Computed values

[r2SCAN] SnPd2Dy [No. 225]: temperature coefficient of resistivity at 300 K = 0.34 % per K, 77 K resistivity = 21 μΩ·cm, electrical resistivity ρ at 300 K of a 8 nm wire oriented along the most favourable of the three axes = 110 μΩ·cm, current-weighted electron mean free path at 300 K = 2.4 nm, Drude scattering time τ at 300 K = 2.8 fs, Wiedemann–Franz electronic thermal conductivity at 300 K = 8.5 W/m-K
[r2SCAN] CaBe2Ge2-type Ni2SmAs2: temperature coefficient of resistivity at 300 K = 0.35 % per K, 77 K resistivity = 5.7 μΩ·cm, electrical resistivity ρ at 300 K of a 8 nm wire oriented along the most favourable of the three axes = 52 μΩ·cm, current-weighted electron mean free path at 300 K = 8.6 nm, Drude scattering time τ at 300 K = 11 fs, Wiedemann–Franz electronic thermal conductivity at 300 K = 25 W/m-K
[r2SCAN] Au5Sn [R32]: temperature coefficient of resistivity at 300 K = 0.34 % per K, 77 K resistivity = 3.8 μΩ·cm, electrical resistivity ρ at 300 K of a 8 nm wire oriented along the most favourable of the three axes = 26 μΩ·cm, current-weighted electron mean free path at 300 K = 8.0 nm, Drude scattering time τ at 300 K = 6.8 fs, Wiedemann–Franz electronic thermal conductivity at 300 K = 45 W/m-K
[r2SCAN] SrNi2Ge2 [I4/mmm]: temperature coefficient of resistivity at 300 K = 0.34 % per K, 77 K resistivity = 8.5 μΩ·cm, electrical resistivity ρ at 300 K of a 8 nm wire oriented along the most favourable of the three axes = 50 μΩ·cm, current-weighted electron mean free path at 300 K = 3.3 nm, Drude scattering time τ at 300 K = 4.7 fs, Wiedemann–Franz electronic thermal conductivity at 300 K = 19 W/m-K
[r2SCAN] ZnBa2 [No. 139]: temperature coefficient of resistivity at 300 K = 0.34 % per K, 77 K resistivity = 10 μΩ·cm, electrical resistivity ρ at 300 K of a 8 nm wire oriented along the most favourable of the three axes = 55 μΩ·cm, current-weighted electron mean free path at 300 K = 4.6 nm, Drude scattering time τ at 300 K = 8.6 fs, Wiedemann–Franz electronic thermal conductivity at 300 K = 16 W/m-K
[PBEsol with spin–orbit coupling] cubic Laves phase Cr2Ta: temperature coefficient of resistivity at 300 K = 0.38 % per K, 77 K resistivity = 5.9 μΩ·cm, electrical resistivity ρ at 300 K of a 8 nm wire oriented along the most favourable of the three axes = 66 μΩ·cm, current-weighted electron mean free path at 300 K = 2.5 nm, Drude scattering time τ at 300 K = 6.9 fs, Wiedemann–Franz electronic thermal conductivity at 300 K = 14 W/m-K
[r2SCAN] Al3Ni2Lu [No. 191]: temperature coefficient of resistivity at 300 K = 0.38 % per K, 77 K resistivity = 1.9 μΩ·cm, electrical resistivity ρ at 300 K of a 8 nm wire oriented along the most favourable of the three axes = 18 μΩ·cm, current-weighted electron mean free path at 300 K = 13 nm, Drude scattering time τ at 300 K = 19 fs, Wiedemann–Franz electronic thermal conductivity at 300 K = 51 W/m-K
[r2SCAN] HfAsS [No. 71]: temperature coefficient of resistivity at 300 K = 0.36 % per K, 77 K resistivity = 17 μΩ·cm, electrical resistivity ρ at 300 K of a 8 nm wire oriented along the most favourable of the three axes = 59 μΩ·cm, current-weighted electron mean free path at 300 K = 6.9 nm, Drude scattering time τ at 300 K = 13 fs, Wiedemann–Franz electronic thermal conductivity at 300 K = 7.4 W/m-K
[PBEsol with spin–orbit coupling] ordered W0.75Mo0.25 [No. 123]: temperature coefficient of resistivity at 300 K = 0.37 % per K, 77 K resistivity = 0.74 μΩ·cm, electrical resistivity ρ at 300 K of a 8 nm wire oriented along the most favourable of the three axes = 16 μΩ·cm, current-weighted electron mean free path at 300 K = 16 nm, Drude scattering time τ at 300 K = 16 fs, Wiedemann–Franz electronic thermal conductivity at 300 K = 120 W/m-K
[r2SCAN] ZnPtRuHf [No. 216]: temperature coefficient of resistivity at 300 K = 0.36 % per K, 77 K resistivity = 1.7 μΩ·cm, electrical resistivity ρ at 300 K of a 8 nm wire oriented along the most favourable of the three axes = 85 μΩ·cm, current-weighted electron mean free path at 300 K = 59 nm, Drude scattering time τ at 300 K = 79 fs, Wiedemann–Franz electronic thermal conductivity at 300 K = 77 W/m-K
[r2SCAN] AgCu7 [No. 225]: temperature coefficient of resistivity at 300 K = 0.36 % per K, 77 K resistivity = 0.34 μΩ·cm, electrical resistivity ρ at 300 K of a 8 nm wire oriented along the most favourable of the three axes = 11 μΩ·cm, current-weighted electron mean free path at 300 K = 35 nm, Drude scattering time τ at 300 K = 30 fs, Wiedemann–Franz electronic thermal conductivity at 300 K = 340 W/m-K
[r2SCAN] ZnY4S3 [No. 139]: temperature coefficient of resistivity at 300 K = 0.37 % per K, 77 K resistivity = 4.8 μΩ·cm, electrical resistivity ρ at 300 K of a 8 nm wire oriented along the most favourable of the three axes = 53 μΩ·cm, current-weighted electron mean free path at 300 K = 12 nm, Drude scattering time τ at 300 K = 21 fs, Wiedemann–Franz electronic thermal conductivity at 300 K = 20 W/m-K